Calculated properties

monoclinic indium gallium zinc oxide (InGaZnO4) in P2/m, W–O defect pair (W_{In}–O_{i}), cation-ordered model, 6-fold O-coordinated In site, mean neighbour distance 2.19 Å, spin moment 1 μB at charge +2 and 0 μB at charge +1, higher-energy local minimum at charge +2 | DD-r²SCAN + one-dimensional multiphonon theory with HSE06 coupling (remark: one charge is never the lowest (negative U); the carrier changes its orbital on the way; other routes probably dominate; such values missed their lab check badly, and real capture can be far faster) | electron capture cross-section σ_n at 300 K via direct multiphonon emission, defect charge q = +2 before capture: 2.1e-17 cm²
monolayer CuAlP2S6 with a CuInP2S6-type structure, in a form with the mobile ion in the middle plane, moved towards the phosphorus, on the polar form's lattice | GGA-PBEsol (remark: not checked against measurements) | ΔE relative to the polar state: 135.27 meV per 10-atom cell
H-passivated 4H-SiC(0001), one H on each outermost Si, after 4.1 HF per nm² have been taken up, cell area 0.98 nm² | HSE06//r²SCAN+rVV10 (remark: a rebuilt layer, which a real surface needn't reach; on the hexagonally stacked one of this polytype's two terraces; r2SCAN+rVV10 missed its lab check on level shifts) | vacuum level offset between the modified and unmodified surfaces (modified minus unmodified), referenced to the bulk-like region of the slab: 0.68 eV
3C-SiC (F-43m) with V on 3.12% of the C sites (1.5×10²¹ cm⁻³), periodic array of neutral dopants, at the undoped r2SCAN lattice, site symmetry 3m, no spin-orbit coupling | LAK on r²SCAN geometries (remark: not checked against measurements; the valence band edge is ill-defined) | V d-band center (majority spin, in the conduction band) relative to the valence band maximum: 4.20 eV | bottom of the majority-spin V d level in the conduction band, above the valence band edge: 3.56 eV | E_top − E_VBM of the majority-spin V d resonance in the conduction band: 4.74 eV | filling of the majority-spin V d level in the conduction band: 0.0 % | localization on V of the majority-spin V d level in the CB: 32 %
GaN(0001) with 75% of a monolayer of Cl, counted per top Ga atom, one impact of a neutral 25 eV Ar atom, normal incidence, aimed 0.1 Å from the highest atom (Cl), path passing 0.13 Å from Cl 2.1 Å above the top and 0.40 Å from Ga at the top, slab at 0 K, depth below the host's highest atom (negative above) | r²SCAN molecular dynamics (remark: one trajectory, not a mean) | instantaneous depth of the bombarding particle 60.6 fs into the trajectory: -3.81 Å | instantaneous depth of the bombarding particle 79.4 fs into the trajectory: -4.35 Å | instantaneous depth of the bombarding particle 98.4 fs into the trajectory: -4.90 Å | instantaneous depth of the bombarding particle 118 fs into the trajectory: -5.47 Å
Al(acac)(CH3)2* → Al(CH3)2* + acac* on the Al-terminated Ni2Al3(10-11) surface, acac: acetylacetonate | optB88-vdW//rev-vdW-DF2 (remark: the same calculation in rev-vdW-DF2 missed its lab check; DFT didn't follow the whole path) | transition-state energy relative to the adsorbed reactant: 1.19 eV | transition-state energy referenced to the vapor-phase reactant: -1.68 eV
OH/H-terminated AlN(10-10) (one OH on each surface Al, one H on each surface N), band of the O-H stretch of weakly hydrogen-bonded OH bonded to Al (one mode per cell) at the reacting site after the step O-H* + Hf(NMe2)4 → O-Hf(NMe2)3* + HNMe2, simulation cell of 0.9 nm² | r²SCAN+rVV10 (remark: not checked against measurements; noisy force constants; the product may have lower forms) | surface-normal component of the infrared intensity per cell: 33 km/mol
hexagonal niobium(III) nitride (NbN) in P-6m2, Sn diffusion by exchange with a vacancy, substituting for Nb, as a complex with a vacant Nb site | optB86b-vdW on r²SCAN geometries (remark: not checked against measurements) | impurity–vacancy binding energy (positive if attractive): 0.36 eV
oxygen-vacancy–hydrogen complex near the interface of m-HfO2(001) grown on a-SiO2, m-HfO2 side of interface 1, defect-interface separation 5.9 Å | r²SCAN (remark: one site in one model; not checked against measurements) | E_b(H) at constant q = +1 (vs. free H atom, E_b > 0 means bound): 3.87 eV | E_b(H) at constant q = 0 (vs. free H atom, E_b > 0 means bound): 2.78 eV | binding energy (positive if bound) relative to a free H atom (Fermi level at mid-gap of monoclinic HfO2): 3.36 eV
rutile tin(IV) oxide in P42/mnm, Sb–Zn defect pair (Sb_{Sn}–Zn_{Sn}), charge +1, spin 1, about C1 symmetry, nucleus: Sb with 6 O at 1.94 to 2.03 Å, part of the defect, 4.97 Å from the atom with the most spin | DD-PBE0 on HSE06 geometries (remark: the isotropic part lacks core polarization) | A_iso(¹²¹Sb): -3.19 MHz | anisotropic ¹²¹Sb hyperfine constant b (A∥ = a + 2b): 0.19 MHz
the gas-phase ion-pair formation e⁻ + SiMe3(NMe2) → SiMe3⁻ + NMe2⁺ (rearranged) + e⁻ | CCSD(T)//ωB97X-D3(BJ) (remark: not checked against measurements) | 0 K thermochemical limit for the reaction: 8.94 eV
amorphous oxide of In and Zn in the atomic ratio 5:1, In atom (with a share of the trapped electrons; neighbours O at 2.09, 2.19, 2.27 and 2.56 Å; nearest metal In at 3.20 Å; 1.71 Å from the defect) at an O vacancy with one H 3.4 Å away (charge -1; as H on metal; the missing O was bonded to 3 In and 1 Zn; the metals nearest to the vacant site are In at 1.7 Å, In at 2.0 Å, In at 2.4 Å, In at 2.5 Å and Zn at 3.7 Å) | LAK on r²SCAN geometries (remark: such values missed their lab check, which had only other elements; a learned potential made the glass; the structure isn't a minimum in HSE06; it may ionize in a larger cell; metals trap two of the electrons, and in HSE06 such forms are almost never as stable as charge +1) | C_Q(¹¹⁵In): -277 MHz | EFG asymmetry parameter η: 0.82